{"compound": "amorphous SiO2 with 4.1 OH per nm²", "system": "reaction O-H* + RuCpEt(CO)2 → O-RuEt(CO)2* + CpH (RuCpEt(CO)2 = dicarbonyl(cyclopentadienyl)(ethyl)ruthenium) at a full inhibitor layer of bis(dimethylamino)dimethylsilane (bound by SiMe2(NMe2)2 + H* → SiC4H12N* + C2H7N; 2.1 per nm²), less one molecule per cell,, 1.45 nm² cell, gas at 10 Pa", "method": "transition-state theory on rev-vdW-DF2//r2SCAN+rVV10", "remark": "not checked against measurements; one patch of a glass that a learned potential made; the reference layer relaxed to a lower form; the slab has a lower form; with estimated vibrations", "log10 of the rate constant of the reaction from the adsorbed state in s⁻¹ (250 °C)": -7.5}
{"compound": "bare Ir(111) slab", "system": "reaction HfCp(NMe2)3 → Hf(NMe2)3* + C5H5* (HfCp(NMe2)3 = (cyclopentadienyl)tris(dimethylamido)hafnium), 1.02 nm² supercell", "method": "RPBE//r2SCAN+rVV10", "remark": "r2SCAN+rVV10 missed its lab check on barriers; crowded by its periodic images; the adsorbed molecule has a nearly broken bond", "activation barrier (from the adsorbed state) [eV]": 1.41}